First-principles data

[MACE-MPA-0 (machine-learned potential)] orthorhombic PtNb8 (Fmmm): bulk modulus = 197 GPa
[PBEsol] Sc3CoIn3Ge2 (P-62m): bulk modulus = 96 GPa